With DFT (PBEsol), we obtain for monoclinic CrTaTi₂N₃ [C2/m] a magnetization M of 0.06 μB/atom. Experiment gives GaN (F-43m) a band gap of 3.3 eV (zincblende, low temperature). With HSE06 hybrid DFT, we obtain for zinc-blende gallium nitride [F-43m] a calculated VBM–CBM gap of 2.99 eV. With HSE06 hybrid DFT, we obtain for Al substituting for Zn in Mg3Pt3Zn2 [P63/mcm] (1 in 8) (remark: doubtful) a ΔE_sub of -0.74 eV. Calculations on the rhombohedral Hf₂S₃(11-20) surface [R-3] (12.1-Å-thick slab) with SevenNet-0 (machine-learned potential) yield a specific surface energy of 0.65 J/m^2.